lone Ti atom on a substrate-free pristine GaS single layer
functional: r2SCAN+rVV10
remark: this method missed its lab check; a lower state that displaces an atom of the sheet isn't counted
binding energy (at its deepest site, against the free atom, positive if bound): 2.00 eV
energy relative to bulk Ti (at its deepest site): 2.87 eV

non-crystalline In-Zn oxide of metal composition In:Zn = 1:1, O atom (bonded to 2 In and 2 Zn at 2.04 to 2.12 Å), defect-free, quenched sample 1
functional: HSE06 on r2SCAN geometries
remark: such values missed their lab check; a learned potential made the glass
quadrupole coupling C_Q of ¹⁷O: -2.06 MHz

non-crystalline Ga-Zn oxide of metal composition Ga:Zn = 1:5, O atom (bonded to 1 Ga and 3 Zn; 2.84 Å from the defect) at an O vacancy (charge +2; the missing O was bonded to 1 Ga and 3 Zn; nearest metals Zn at 2.1 Å, Zn at 2.2 Å, Zn at 2.3 Å, Ga at 2.4 Å and Zn at 3.5 Å)
functional: HSE06 on r2SCAN geometries
remark: such values missed their lab check; a learned potential made the glass; includes a lasting rearrangement of the glass
quadrupole coupling C_Q of ¹⁷O: -4.65 MHz

the reaction Ta(CH3)2(NH2)Cl2* → Ta(CH3)(NH2)Cl2* + CH3* on N-terminated ε-TaN(10-11)
functional: rev-vdW-DF2
remark: this method puts whole depositions too far uphill
reaction energy (each species adsorbed separately): -1.02 eV

the aqueous cleavage of the Si-Si bond of SiH(SiH3)2-SiH3 (a cluster model of silicon) by two HF, 3 further explicit waters, etchant at 1 mol/L, its parts already together, associative path
functional: DLPNO-CCSD(T)/CBS//B3LYP-D4 plus ωB97M-V/SMD solvation
remark: this method missed its lab check
Gibbs energy of the reactant complex relative to the separated reactants (25 °C): 34.6 kJ/mol
Gibbs energy of the first transition state relative to the separated reactants (Si-F forms and 2 H transfers, 25 °C): 131.8 kJ/mol
Gibbs energy of the intermediate relative to the separated reactants (adduct, 25 °C): 123.7 kJ/mol
Gibbs energy of the second transition state relative to the separated reactants (Si-Si breaks and H transfer, 25 °C): 148.9 kJ/mol
Gibbs energy of the product complex relative to the separated reactants (25 °C): -25.8 kJ/mol

Ag adsorbed on free-standing monolayer 1T-SnS$_2$
functional: r2SCAN+rVV10+SOC
remark: depends on the cell's size; a carrier spreads over the cell; such values missed their lab check
transition level above valence band (+1/0): 1.48 eV
transition level below conduction band (+1/0): 0.48 eV
transition level relative to the vacuum level (+1/0): -5.63 eV

the reaction Ru(Me-amd)2* → Ru(CH3NC(CH3)NCH2)(Me-amd)* + H* on Ru(0001), Me-amd: N,N'-dimethylacetamidinate
functional: optB88-vdW//rev-vdW-DF2
remark: the same calculation in rev-vdW-DF2 missed its lab check
activation barrier from the adsorbed reactant: 0.53 eV

phosphorus-substituted Al$_{0.75}$Sc$_{0.25}$N in the wurtzite structure at an anion-site concentration of 2.08%, stress-free, one quasi-random Al36Sc12PN47 cell
functional: r2SCAN+rVV10
volume per cation site: 22.74 Å³
c/a ratio: 1.545
mean internal parameter u: 0.3927